Simulation summary

Formula & Case & Theory & Remark & Shear domain wall energy (Frenkel-Kontorova model) [eV/nm] & γDW (tensile, Frenkel-Kontorova) [eV/nm] & Tensile soliton width (Frenkel-Kontorova model) [nm] \\
\hline
parallel two-layer GaSe with the top layer sliding from BccB to CaaC over an AbbA bottom layer & in-plane lattice strained -4% along both axes, site letters run upward, cations lowercase and anions uppercase & DFT (LDA) & not checked against measurements & 0.664 & 1.122 & 8.36 \\
bilayer α-In2Se3-type In2Te3 with both fourfold sides at the interface, sliding from AcBbA BcCaB to AcBbA CaAbC stacking & stacking listed bottom to top, anions in uppercase & DFT (LDA) & not checked against measurements; a layer's own planes slip at some shifts, so it may keep its form only by symmetry & 0.674 & 1.268 & 5.46 \\